Calculated properties

crystal & symmetry & case & functional & result \\
\hline
SnCu₄Ba₂Sb₃ & P4̄m2 & neutral antimony monovacancy (5-fold site), 30-atom supercell & r2SCAN & mean outward relaxation of the nearest neighbours around the defect -0.339 Å; largest atomic shift in the host crystal 1.040 Å \\
NbVO5 & Pnma & S substituting for O (site 4 of 4), 1 in 20 & r2SCAN & substitution energy 2.83 eV \\
Li2TlCl3 & Immm & (010) surface, 10.2 Å film & PBEsol & conduction band minimum below the vacuum level 2.62 eV \\
Y₆P₅As & C2/m & neutral argon at an interstitial site, 36-atom supercell & r2SCAN+D3(BJ)-ATM & electronic density of states near the Fermi level (within about 0.4 eV) 0.080 states/eV per atom \\
Mo₇Ta & P4/mmm & neutral molybdenum monovacancy (site 3 of 4), 32-atom supercell & r2SCAN & mean outward relaxation of the nearest neighbours around the defect -0.019 Å; largest atomic shift in the host crystal 0.037 Å \\
MoWSnSe₆ & Cm & - & rev-vdW-DF2 & volume 22.6 A^3/atom \\
AlTi₈ & I4/mmm & tantalum on the titanium site (next to 2 Al and 10 Ti), 1 out of 24 & r2SCAN+SOC & electronic density of states near the Fermi level (within about 0.4 eV) 1.210 states/eV per atom \\
SnCdPb₃S₅(112̄0) surface & R3m & thickness t = 4.1 Å & r2SCAN & surface energy σ 0.17 J/m² \\